Computed values

Calculations on the reaction CoCp(CO)2 → Co(C5H5)(CO)* + CO* (CoCp(CO)2 = dicarbonyl(cyclopentadienyl)cobalt) at a full inhibitor layer of acetylacetone (enol) (bound by Hacac → C5H7O2* + ½ H2; 2.7 per nm²) on bare Cu(111) (1.48 nm² cell, gas at 10 Pa) with transition-state theory on r2SCAN+rVV10 (remark: not checked against measurements; a higher saddle may lie on the way; the inhibitors move aside, over an unknown barrier; the product can fall back, so it assumes a further step that takes 1 s; with estimated vibrations) yield a common logarithm of the net per-site reaction rate in s⁻¹ at 150 °C, competition from other reactions ignored of -2.5, a common logarithm of the net per-site reaction rate in s⁻¹ at 250 °C, competition from other reactions ignored of -4.5 and a common logarithm of the net per-site reaction rate in s⁻¹ at 350 °C, competition from other reactions ignored of -5.9. With transition-state theory on r2SCAN+rVV10, we obtain for the reaction Ru(tmm)(CO)3 → C7H5O3Ru* + H* (by C-H scission; Ru(tmm)(CO)3 = tricarbonyl(trimethylenemethane)ruthenium) at a full inhibitor layer of phenol (bound by phenol → C6H5O* + ½ H2; 2.5 per nm²) on clean ruthenium (0001) surface (1.57 nm² supercell, gas pressure 10 Pa) (remark: not checked against measurements; assumes that the H is carried off; with estimated vibrations) a common logarithm of the net per-site reaction rate in s⁻¹ at 150 °C, competition from other reactions ignored of -18.6, a common logarithm of the net per-site reaction rate in s⁻¹ at 250 °C, competition from other reactions ignored of -15.3 and a common logarithm of the net per-site reaction rate in s⁻¹ at 350 °C, competition from other reactions ignored of -13.0. Calculations on the reaction Ru(C5H5)* + H2 → RuH(C5H5)* + H* (with that H on an atom that held the fragment) on β-Si3N4(0001) with 6.0 OH and 6.0 NH per nm², carrying the product of O-H* + RuCp2 → O-Ru(C5H5)* + CpH (1.50 nm² supercell, gas pressure 10 Pa) with transition-state theory on r2SCAN+rVV10 (remark: not checked against measurements; a higher saddle may lie on the way; an unconfirmed saddle; from a constrained structure, not a true saddle; the product can fall back, so it assumes a further step that takes 1 s; the slab has a lower form) yield a common logarithm of the net per-site reaction rate in s⁻¹ at 150 °C, competition from other reactions ignored of -10.4, a common logarithm of the net per-site reaction rate in s⁻¹ at 250 °C, competition from other reactions ignored of -10.6, a common logarithm of the net per-site reaction rate in s⁻¹ at 350 °C, competition from other reactions ignored of -10.7 and a common logarithm of the net per-site reaction rate in s⁻¹ at 450 °C, competition from other reactions ignored of -10.7. With transition-state theory on ωB97M-V//r2SCAN+rVV10, we obtain for the reaction O-H* + HfCl4 → O-HfCl3* + HCl on aminated monoclinic HfO2(001), with 3.8 bridging NH2 and 3.8 bridging OH per nm² (1.06 nm² cell, gas at 10 Pa) (remark: r2SCAN+rVV10 missed its lab check on sticking probabilities; the slab has a lower form) a common logarithm of the net per-site reaction rate in s⁻¹ at 150 °C, competition from other reactions ignored of -0.5, a common logarithm of the net per-site reaction rate in s⁻¹ at 250 °C, competition from other reactions ignored of 2.0, a common logarithm of the net per-site reaction rate in s⁻¹ at 350 °C, competition from other reactions ignored of 3.6 and a common logarithm of the net per-site reaction rate in s⁻¹ at 450 °C, competition from other reactions ignored of 4.0. Calculations on the reaction O-H* + Hf(NMe2)4 → O-Hf(NMe2)3* + HNMe2 (Hf(NMe2)4 = tetrakis(dimethylamido)hafnium) at a full inhibitor layer of bis(dimethylamino)dimethylsilane (bound by SiMe2(NMe2)2 + H* → SiC4H12N* + C2H7N; 2.0 per nm²), less one molecule per cell, on amorphous MoO3 with 4.1 OH per nm² (a model of molybdenum's native oxide) (1.46 nm² cell, gas at 10 Pa) with transition-state theory on HSE06-D3(BJ)//r2SCAN+rVV10 (remark: not checked against measurements; from a constrained structure, not a true saddle; its electronic state is in doubt; one patch of a glass that a learned potential made; with estimated vibrations) yield a common logarithm of the net per-site reaction rate in s⁻¹ at 150 °C, competition from other reactions ignored of 4.1, a common logarithm of the net per-site reaction rate in s⁻¹ at 250 °C, competition from other reactions ignored of 4.1 and a common logarithm of the net per-site reaction rate in s⁻¹ at 350 °C, competition from other reactions ignored of 4.0. With transition-state theory on r2SCAN+rVV10, we obtain for the reaction Ru(tmm)(CO)3 → Ru(tmm)(CO)2* + CO* (Ru(tmm)(CO)3 = tricarbonyl(trimethylenemethane)ruthenium) at a full inhibitor layer of imidazole (bound by imidazole → C3H3N2* + ½ H2; 3.9 per nm²), less one molecule per cell, on bare TiN(100) surface (1.78 nm² supercell, gas pressure 10 Pa) (remark: not checked against measurements; from a constrained structure, not a true saddle; the inhibitors move aside, over an unknown barrier; the product can fall back, so it assumes a further step that takes 1 s; the top may be a constrained point on the way into the layer; with estimated vibrations) a common logarithm of the net per-site reaction rate in s⁻¹ at 150 °C, competition from other reactions ignored of -0.5, a common logarithm of the net per-site reaction rate in s⁻¹ at 250 °C, competition from other reactions ignored of -2.5 and a common logarithm of the net per-site reaction rate in s⁻¹ at 350 °C, competition from other reactions ignored of -4.3. Calculations on the reaction O-[C3H9Si]* + Ru(EtCp)2 → O-Ru(EtCp)* + [C3H9Si]EtCp (Ru(EtCp)2 = bis(ethylcyclopentadienyl)ruthenium) at a full inhibitor layer of (dimethylamino)trimethylsilane (bound by SiMe3(NMe2) + H* → SiC3H9* + C2H7N; 3.3 per nm²), less one molecule per cell, on OH/H-terminated Si0.5Ge0.5(100) (Si-OH and Ge-H on every dimer, alternating from side to side along the row) (1.22 nm² supercell, gas pressure 10 Pa) with transition-state theory on optB88-vdW//r2SCAN+rVV10 (remark: not checked against measurements; from a constrained structure, not a true saddle; one random arrangement of the alloy; the final products' energy is unknown; with estimated vibrations) yield a common logarithm of the net per-site reaction rate in s⁻¹ at 150 °C, competition from other reactions ignored of -50.7, a common logarithm of the net per-site reaction rate in s⁻¹ at 250 °C, competition from other reactions ignored of -41.3 and a common logarithm of the net per-site reaction rate in s⁻¹ at 350 °C, competition from other reactions ignored of -35.0. Calculations on the reaction Mo(NMe2)4 → Mo(NMe2)3* + NMe2* (Mo(NMe2)4 = tetrakis(dimethylamido)molybdenum) on amorphous WO3 with 4.1 OH per nm² (a model of tungsten's native oxide) (1.46 nm² cell, gas at 10 Pa) with transition-state theory on HSE06-D3(BJ)//r2SCAN+rVV10 (remark: r2SCAN+rVV10 missed its lab check on sticking probabilities; from a constrained structure, not a true saddle; its electronic state is in doubt; one patch of a glass that a learned potential made; the product can fall back, so it assumes a further step that takes 1 s; with estimated vibrations) yield a common logarithm of the net per-site reaction rate in s⁻¹ at 150 °C, competition from other reactions ignored of 3.5, a common logarithm of the net per-site reaction rate in s⁻¹ at 250 °C, competition from other reactions ignored of -0.2, a common logarithm of the net per-site reaction rate in s⁻¹ at 350 °C, competition from other reactions ignored of -2.7 and a common logarithm of the net per-site reaction rate in s⁻¹ at 450 °C, competition from other reactions ignored of -4.5. With transition-state theory on r2SCAN+rVV10, we obtain for the reaction O-[C3H9Si]* + AlH3(NMe3) → O-AlH2(NMe3)* + [C3H9Si]H (AlH3(NMe3) = trihydrido(trimethylamine)aluminium) at a full inhibitor layer of (dimethylamino)trimethylsilane (bound by SiMe3(NMe2) + H* → SiC3H9* + C2H7N; 0.7 per nm²) on model SiOCH: methylated a-SiO2, 2.8 Si-CH3 nm⁻², 1.4 OH nm⁻² (1.45 nm² supercell, gas pressure 10 Pa) (remark: not checked against measurements; an unconfirmed saddle; one patch of a glass that a learned potential made; the slab may have a lower form; with estimated vibrations) a common logarithm of the net per-site reaction rate in s⁻¹ at 150 °C, competition from other reactions ignored of -6.8, a common logarithm of the net per-site reaction rate in s⁻¹ at 250 °C, competition from other reactions ignored of -5.9 and a common logarithm of the net per-site reaction rate in s⁻¹ at 350 °C, competition from other reactions ignored of -5.2. With transition-state theory on optB88-vdW//r2SCAN+rVV10, we obtain for the reaction C3H9OSi* + H* → C3H10OSi at a full inhibitor layer of (dimethylamino)trimethylsilane (bound by SiMe3(NMe2) + H* → SiC3H9* + C2H7N; 2.3 per nm²) on rutile SnO2(110) bearing 4.7 on-top (terminal) OH and 4.7 bridging OH per square nanometre (1.29 nm² surface unit cell) (remark: r2SCAN+rVV10 missed its lab check on layers' densities and losses; no saddle was found; sensitive to the slab's thickness) a common logarithm of the net per-site reaction rate in s⁻¹ at 150 °C, competition from other reactions ignored of -9.4, a common logarithm of the net per-site reaction rate in s⁻¹ at 250 °C, competition from other reactions ignored of -4.0, a common logarithm of the net per-site reaction rate in s⁻¹ at 350 °C, competition from other reactions ignored of -0.4 and a common logarithm of the net per-site reaction rate in s⁻¹ at 450 °C, competition from other reactions ignored of 2.2. With transition-state theory on rev-vdW-DF2//r2SCAN+rVV10, we obtain for the reaction MoO2Cl2 → MoO2Cl* + Cl* at a full inhibitor layer of aniline (bound by aniline + OH* → C6H6N* + H2O; 3.3 per nm²) on hexagonal-phase La2O3(0001) hydroxylated to 10.0 OH groups/nm² (1.20 nm² supercell, gas pressure 10 Pa) (remark: not checked against measurements; from a constrained structure, not a true saddle; other bonds change too; the constraint may raise the top; the product can fall back, so it assumes a further step that takes 1 s; the slab has a lower form; the surface has many forms, and lower ones may exist; with estimated vibrations) a common logarithm of the net per-site reaction rate in s⁻¹ at 250 °C, competition from other reactions ignored of -4.6, a common logarithm of the net per-site reaction rate in s⁻¹ at 400 °C, competition from other reactions ignored of -6.5 and a common logarithm of the net per-site reaction rate in s⁻¹ at 550 °C, competition from other reactions ignored of -7.9. With transition-state theory on r2SCAN+rVV10, we obtain for the reaction MoO2Cl2 → MoOCl2* + O* at a full inhibitor layer of aniline (bound by aniline → C6H6N* + ½ H2; 3.9 per nm²) on Mo(110), with half a layer of O in threefold hollows (2×1) (1.82 nm² cell, gas at 10 Pa) (remark: not checked against measurements; from a constrained structure, not a true saddle; the product can fall back, so it assumes a further step that takes 1 s; the top may be a constrained point on the way into the layer; with estimated vibrations) a common logarithm of the net per-site reaction rate in s⁻¹ at 250 °C, competition from other reactions ignored of -9.9, a common logarithm of the net per-site reaction rate in s⁻¹ at 400 °C, competition from other reactions ignored of -10.7 and a common logarithm of the net per-site reaction rate in s⁻¹ at 550 °C, competition from other reactions ignored of -11.3. Calculations on the reaction MoOF3* + H2 → MoHOF2* + HF on hydroxylated monoclinic ZrO2(-111), with 4.5 bridging OH per nm², carrying the product of O-H* + MoOF4 → O-MoOF3* + HF (1.33 nm² cell, gas at 10 Pa) with transition-state theory on ωB97M-V//r2SCAN+rVV10 (remark: not checked against measurements; includes a rearrangement of the surface; the saddle may be that of another motion) yield a common logarithm of the net per-site reaction rate in s⁻¹ at 150 °C, competition from other reactions ignored of -12.5, a common logarithm of the net per-site reaction rate in s⁻¹ at 250 °C, competition from other reactions ignored of -9.6, a common logarithm of the net per-site reaction rate in s⁻¹ at 350 °C, competition from other reactions ignored of -7.6 and a common logarithm of the net per-site reaction rate in s⁻¹ at 450 °C, competition from other reactions ignored of -6.1. Calculations on the reaction Ru(chd)(CO)3 → C9H7O3Ru* + H* (by C-H scission; Ru(chd)(CO)3 = tricarbonyl(1,3-cyclohexadiene)ruthenium) on clean cobalt (0001) surface (0.84 nm² supercell, gas pressure 10 Pa) with transition-state theory on rev-vdW-DF2//r2SCAN+rVV10 (remark: this method missed its lab check on sticking probabilities; a higher saddle may lie on the way; a lower path may exist; assumes that the H is carried off; with estimated vibrations) yield a common logarithm of the net per-site reaction rate in s⁻¹ at 150 °C, competition from other reactions ignored of 4.2, a common logarithm of the net per-site reaction rate in s⁻¹ at 250 °C, competition from other reactions ignored of 4.2, a common logarithm of the net per-site reaction rate in s⁻¹ at 350 °C, competition from other reactions ignored of 4.1 and a common logarithm of the net per-site reaction rate in s⁻¹ at 450 °C, competition from other reactions ignored of 4.1. With transition-state theory on optB88-vdW//r2SCAN+rVV10, we obtain for the reaction Hf(MeCp)2Me2 → C14H19Hf* + H* (by C-H scission; Hf(MeCp)2Me2 = dimethylbis(methylcyclopentadienyl)hafnium) at a full inhibitor layer of acetic acid (bound by AcOH → C2H3O2* + ½ H2; 7.4 per nm²), less one molecule per cell, on clean tungsten (110) surface (1.48 nm² supercell, gas pressure 10 Pa) (remark: not checked against measurements; a product has no bond to the surface, and might desorb; assumes that the H is carried off; its electronic state is in doubt; with estimated vibrations) a common logarithm of the net per-site reaction rate in s⁻¹ at 150 °C, competition from other reactions ignored of -24.2, a common logarithm of the net per-site reaction rate in s⁻¹ at 250 °C, competition from other reactions ignored of -20.2 and a common logarithm of the net per-site reaction rate in s⁻¹ at 350 °C, competition from other reactions ignored of -17.5. With transition-state theory on ωB97M-V//r2SCAN+rVV10, we obtain for the reaction MoO2(acac)* + H2 → MoHO2* + Hacac on amorphous TiO2 carrying chemisorbed O-MoO2(acac)* (from MoO2(acac)2 + O-H*, Hacac eliminated), 4.1 OH per nm² (1.46 nm² supercell, gas pressure 10 Pa) (remark: not checked against measurements; a higher saddle may lie on the way; one patch of a glass that a learned potential made; the precursor's own reaction is doubtful) a common logarithm of the net per-site reaction rate in s⁻¹ at 150 °C, competition from other reactions ignored of -16.7, a common logarithm of the net per-site reaction rate in s⁻¹ at 250 °C, competition from other reactions ignored of -12.9, a common logarithm of the net per-site reaction rate in s⁻¹ at 350 °C, competition from other reactions ignored of -10.3 and a common logarithm of the net per-site reaction rate in s⁻¹ at 450 °C, competition from other reactions ignored of -8.5. Calculations on the reaction C2H3O2* → C2H3O* + O* at a full inhibitor layer of acetic acid (bound by AcOH → C2H3O2* + ½ H2; 5.2 per nm²) on bare cubic TaN(100), distorted (1.54 nm² cell) with transition-state theory on r2SCAN+rVV10 (remark: this method missed its lab check on layers' densities and losses; a structure isn't fully relaxed; faster ways of decomposing weren't searched; the ideal slab's distortion is peculiar to this cell; the product can fall back, so it assumes a further step that takes 1 s; the products may lie far above their lowest places; with estimated vibrations) yield a common logarithm of the net per-site reaction rate in s⁻¹ at 150 °C, competition from other reactions ignored of -20.3, a common logarithm of the net per-site reaction rate in s⁻¹ at 250 °C, competition from other reactions ignored of -16.4, a common logarithm of the net per-site reaction rate in s⁻¹ at 350 °C, competition from other reactions ignored of -13.8 and a common logarithm of the net per-site reaction rate in s⁻¹ at 450 °C, competition from other reactions ignored of -11.9. With transition-state theory on optB88-vdW//r2SCAN+rVV10, we obtain for the reaction O-[C3H9Si]* + MoO2(acac)2 → O-MoO(acac)2(O[C3H9Si])* (MoO2(acac)2 = bis(acetylacetonato)dioxomolybdenum) at a full inhibitor layer of (dimethylamino)trimethylsilane (bound by SiMe3(NMe2) + H* → SiC3H9* + C2H7N; 2.7 per nm²) on amorphous Al2O3 surface bearing 7.2 OH groups per nm² (1.11 nm² supercell, gas pressure 10 Pa) (remark: not checked against measurements; one patch of a glass that a learned potential made; the product can fall back, so it assumes a further step that takes 1 s; the slab has a lower form; with estimated vibrations) a common logarithm of the net per-site reaction rate in s⁻¹ at 150 °C, competition from other reactions ignored of -18.0, a common logarithm of the net per-site reaction rate in s⁻¹ at 250 °C, competition from other reactions ignored of -18.0 and a common logarithm of the net per-site reaction rate in s⁻¹ at 350 °C, competition from other reactions ignored of -17.9. Calculations on the reaction O-H* + MoOCl4 → O-MoOCl3* + HCl on amorphous InGaZnO4 with 6.9 OH per nm² (1.16 nm² cell, gas at 10 Pa) with transition-state theory on optB88-vdW//r2SCAN+rVV10 (remark: r2SCAN+rVV10 missed its lab check on sticking probabilities; a higher saddle may lie on the way; an unconfirmed saddle; from a constrained structure, not a true saddle; includes a rearrangement of the surface; one patch of a glass that a learned potential made; other bonds change too; the adsorbed molecule has a nearly broken bond; the slab has a lower form; with estimated vibrations) yield a common logarithm of the net per-site reaction rate in s⁻¹ at 150 °C, competition from other reactions ignored of -5.0, a common logarithm of the net per-site reaction rate in s⁻¹ at 250 °C, competition from other reactions ignored of -1.4, a common logarithm of the net per-site reaction rate in s⁻¹ at 350 °C, competition from other reactions ignored of 1.0 and a common logarithm of the net per-site reaction rate in s⁻¹ at 450 °C, competition from other reactions ignored of 2.7. With transition-state theory on rev-vdW-DF2//r2SCAN+rVV10, we obtain for the reaction hexyne → C6H9* + H* (by C-H scission; hexyne = 3-hexyne) on amorphous RuO2 film on Ru(0001) bearing 3.8 OH/nm² (model of the native oxide on Ru) (1.57 nm² supercell, gas pressure 10 Pa) (remark: this method missed its lab check on sticking probabilities; its electronic state is in doubt; one patch of a glass that a learned potential made; the product can fall back, so it assumes a further step that takes 1 s; with estimated vibrations) a common logarithm of the net per-site reaction rate in s⁻¹ at 150 °C, competition from other reactions ignored of -9.9, a common logarithm of the net per-site reaction rate in s⁻¹ at 250 °C, competition from other reactions ignored of -11.0, a common logarithm of the net per-site reaction rate in s⁻¹ at 350 °C, competition from other reactions ignored of -11.7 and a common logarithm of the net per-site reaction rate in s⁻¹ at 450 °C, competition from other reactions ignored of -12.2. Calculations on the reaction MoF6 → MoF5* + F* on clean rhodium (111) surface (0.99 nm² supercell, gas pressure 10 Pa) with transition-state theory on optB88-vdW//r2SCAN+rVV10 (remark: r2SCAN+rVV10 missed its lab check on sticking probabilities; its electronic state is in doubt; r2SCAN+rVV10's magnetism here may be an artefact; the product can fall back, so it assumes a further step that takes 1 s) yield a common logarithm of the net per-site reaction rate in s⁻¹ at 150 °C, competition from other reactions ignored of -4.9, a common logarithm of the net per-site reaction rate in s⁻¹ at 250 °C, competition from other reactions ignored of -5.9, a common logarithm of the net per-site reaction rate in s⁻¹ at 350 °C, competition from other reactions ignored of -6.9 and a common logarithm of the net per-site reaction rate in s⁻¹ at 450 °C, competition from other reactions ignored of -7.6. With transition-state theory on rev-vdW-DF2//r2SCAN+rVV10, we obtain for the reaction MoCl5 → MoCl4* + Cl* (with one of the surface's O pulled off it and onto the Mo in the product's settled form) on amorphous Ta2O5 surface bearing 4.7 OH groups per nm² (1.27 nm² supercell, gas pressure 10 Pa) (remark: this method missed its lab check on sticking probabilities; a higher saddle may lie on the way; an upper limit; includes a surface proton's move; no saddle was found; one patch of a glass that a learned potential made; other bonds change too; the slab has a lower form) a common logarithm of the net per-site reaction rate in s⁻¹ at 450 °C, competition from other reactions ignored of 3.4. Calculations on the reaction Ru(dmbd)(CO)3 → Ru(dmbd)(CO)2* + CO (Ru(dmbd)(CO)3 = tricarbonyl(2,3-dimethylbutadiene)ruthenium) on 4H-SiC(0001), with one OH on each top Si atom (0.98 nm² cell, gas at 10 Pa) with transition-state theory on ωB97M-V//r2SCAN+rVV10 (remark: r2SCAN+rVV10 missed its lab check on sticking probabilities; from a constrained structure, not a true saddle; on the hexagonally stacked one of this polytype's two terraces; with estimated vibrations) yield a common logarithm of the net per-site reaction rate in s⁻¹ at 150 °C, competition from other reactions ignored of -19.8, a common logarithm of the net per-site reaction rate in s⁻¹ at 250 °C, competition from other reactions ignored of -16.6, a common logarithm of the net per-site reaction rate in s⁻¹ at 350 °C, competition from other reactions ignored of -14.4 and a common logarithm of the net per-site reaction rate in s⁻¹ at 450 °C, competition from other reactions ignored of -12.8. Calculations on the reaction Hf(NO3)4 → Hf(NO3)3* + NO3* on native cobalt oxide, modelled as wurtzite CoO(0001) with 5.7 bridging OH/nm² (1.40 nm² supercell, gas pressure 10 Pa) with transition-state theory on r2SCAN+rVV10 (remark: this method missed its lab check on sticking probabilities; a lower path may exist; includes a rearrangement of the surface; the adsorbed molecule has a nearly broken bond; the product can fall back, so it assumes a further step that takes 1 s) yield a common logarithm of the net per-site reaction rate in s⁻¹ at 150 °C, competition from other reactions ignored of 2.3, a common logarithm of the net per-site reaction rate in s⁻¹ at 250 °C, competition from other reactions ignored of 3.4, a common logarithm of the net per-site reaction rate in s⁻¹ at 350 °C, competition from other reactions ignored of 3.0 and a common logarithm of the net per-site reaction rate in s⁻¹ at 450 °C, competition from other reactions ignored of 2.6. Calculations on the reaction MoH2(PhEt)* + H2 → MoH3(PhEt·H)* on Si(100)-(2×1), with one H on each dimer atom, carrying the product of Mo(PhEt)2 → Mo(PhEt)* + PhEt (with further changes of bonds) (1.18 nm² supercell, gas pressure 10 Pa) with transition-state theory on optB88-vdW//r2SCAN+rVV10 (remark: not checked against measurements; a lower path may exist; the precursor's own reaction is doubtful; the product can fall back, so it assumes a further step that takes 1 s) yield a common logarithm of the net per-site reaction rate in s⁻¹ at 150 °C, competition from other reactions ignored of -17.7, a common logarithm of the net per-site reaction rate in s⁻¹ at 250 °C, competition from other reactions ignored of -16.3, a common logarithm of the net per-site reaction rate in s⁻¹ at 350 °C, competition from other reactions ignored of -15.4 and a common logarithm of the net per-site reaction rate in s⁻¹ at 450 °C, competition from other reactions ignored of -14.8. With transition-state theory on optB88-vdW//r2SCAN+rVV10, we obtain for the reaction HfCl4 → HfCl3* + Cl* at a full inhibitor layer of bis(dimethylamino)dimethylsilane (bound by SiMe2(NMe2)2 + H* → SiC4H12N* + C2H7N; 1.4 per nm²), less one molecule per cell, on Cu2O(100) with 5.6×10¹⁴ cm⁻² bridging OH (copper native oxide model) (1.43 nm² supercell, gas pressure 10 Pa) (remark: not checked against measurements; from a constrained structure, not a true saddle; in the adsorbed product the ligand only bridges to the surface; no saddle was found; the product can fall back, so it assumes a further step that takes 1 s; with estimated vibrations) a common logarithm of the net per-site reaction rate in s⁻¹ at 150 °C, competition from other reactions ignored of 0.7, a common logarithm of the net per-site reaction rate in s⁻¹ at 250 °C, competition from other reactions ignored of 0.7 and a common logarithm of the net per-site reaction rate in s⁻¹ at 350 °C, competition from other reactions ignored of 0.4.